## Mn2PBr (P3m1, No. 156)
PBEsol results
mean Fermi velocity: 1.810 10⁵ m/s
largest spin moment on one atom: 3.415 μB

## CaMgTi2O6 (I-42m, No. 121)
PBEsol results
computed band gap: 2.31 eV

## Ag5As (R32, No. 155), +1.6% equibiaxial strain in (0001), other strain components zero
PBEsol results
density of states at the Fermi level: 0.223 states/eV per atom
energy relative to the unstrained cell: 5.908 meV/atom
mean in-plane stress, positive in tension: 3.397 GPa

## Na2NiCoAs2 (P-4m2, No. 115), (110) plane strained biaxially by -0.75%
PET-OMat-S (machine-learned potential) results
volume: 17.9 Å³/atom